We ran HSE06 hybrid DFT on VHfBa₂S₆ (space group Fm-3m) and found that its computed band gap is 0.0 eV.
When InAu₃Cu₄ (space group Pmma) is calculated with r2SCAN meta-GGA, the computed band gap is 0.0 eV.
When Al₂MgSi₂ (space group P-3m1) is calculated with HSE06 hybrid DFT, the computed band gap is 0.0 eV.
We ran HSE06 hybrid DFT on Al₂CaBr₈ (space group C2/m) and found that its computed band gap is 5.2 eV.
We ran r2SCAN meta-GGA on Mn3S4 (space group P-1) and found that its computed band gap is 0.0 eV.
When SnAg₂EuSe₄ (space group I222) is calculated with HSE06 hybrid DFT, the computed band gap is 0.5 eV.
When CuLi₂NaF₆ (space group R3) is calculated with r2SCAN meta-GGA, the computed band gap is 2.2 eV.
We ran HSE06 hybrid DFT on CsTlSe (space group P4/nmm) and found that its computed band gap is 1.5 eV.
When Fe₂Cs₄S₅ (space group P-1) is calculated with HSE06 hybrid DFT, the computed band gap is 2.5 eV.
We ran HSE06 hybrid DFT on CsAgNiCl6 (space group P312) and found that its computed band gap is 1.4 eV.
We ran r2SCAN meta-GGA on RhLiP₄O₁₂ (space group C2/c) and found that its computed band gap is 2.1 eV.
We ran HSE06 hybrid DFT on UYRb₂S₄ (space group P2/m) and found that its computed band gap is 0.7 eV.
When PmAgNa₂Br₆ (space group R3) is calculated with HSE06 hybrid DFT (remark: 4f levels left out), the computed band gap is 4.5 eV.
We ran r2SCAN+U on Fe₃MnSr₄O₁₂ (space group Im-3m) and found that its computed band gap is 0.0 eV.
We ran HSE06 hybrid DFT on Sn₂TeBr₂ (space group R-3m) and found that its computed band gap is 1.6 eV.
We ran r2SCAN meta-GGA on Np₅LiS₈ (space group P1) and found that its computed band gap is 0.9 eV.